Calculated properties

Cd4 S1 Se1 Te2 (space group Pm, monoclinic), +2.4% biaxial strain in the (001) plane by r²SCAN → a 7.445 angstrom, lattice parameter b 4.548 angstrom, lattice parameter c 7.506 angstrom, crystal density 5.331 g/cm3, nearest-neighbor distance averaged over all atoms 2.673 angstrom, minimum distance from S to its nearest neighbors 2.574 angstrom
ZnGeO3 (space group Cm), on the lattice of ZnSnO3 by GGA-PBEsol → calculated electronic band gap 0.00 eV
FeCoV2O6 (space group P-1) by PBE+U → magnetic moment per atom 0.10 μB per atom
CuCl2, sheet, +1% biaxial strain in its plane by GGA-PBE → electron affinity 6.39 eV
AgZn (space group P4/mmm), +3% shear strain between [110] and [001] by GGA-PBEsol → calculated electronic band gap 0.00 eV [measured: unstrained AgZn (phase not stated): band gap 0 eV (metallic, no gap)]
O2 Sn1 Zn1 (space group P4mm, tetragonal), at 1.5 GPa by r2SCAN+rVV10 → atomic volume 15.8 Å³/atom
tetragonal PbTiO3 (space group P4mm, tetragonal), +2% biaxial strain in the (001) plane, other dimensions held by GGA-PBE → calculated electronic band gap 1.79 eV
HfPb (space group Pm-3m) by r2SCAN+rVV10 (remark: without LO-TO splitting) → highest-frequency Γ mode without LO–TO splitting 120 cm⁻¹
MgCd5S3Se3 (space group P3m1) by PET-OMAD-S (machine-learned potential) → incompressibility 54 GPa
Al2 Ga3 Sb5 (space group R3m, rhombohedral) by PBE0 → calculated electronic band gap 1.29 eV [measured: Al0.4Ga0.6Sb (alloy, F-43m): band gap 1.16 eV (300 K, cast ingot, p-type 8.6e17 to 2.8e18 cm-3, optical)]
Ga1 O4 Sr1 Y1 (space group I4mm, tetragonal) by MACE-MPA-0+D3(BJ) (machine-learned potential) → formation energy per atom -2.93 eV per atom
Mo2 Nb1 W3 (space group Amm2, orthorhombic), +0.75% uniaxial strain along [010] by WC → N(E) within ~0.2 eV of EF 0.452 states/eV per atom